Task: estimate the PBEsol result for Cd3InGaO6 (R3m, #160).
Answer: Voigt–Reuss–Hill shear modulus 25.75 GPa, E_VRH 72.50 GPa, second-order elastic constant C11 160.4 GPa, second-order elastic constant C12 108.6 GPa and second-order elastic constant C13 109.2 GPa

Task: estimate the SevenNet-0 (machine-learned potential) result for TaIr3 (R-3m, #166).
Answer: Voigt–Reuss–Hill shear modulus 52.42 GPa, E_VRH 149.1 GPa, second-order elastic constant C11 407.9 GPa, second-order elastic constant C12 279.9 GPa, second-order elastic constant C13 285.6 GPa and second-order elastic constant C33 362.7 GPa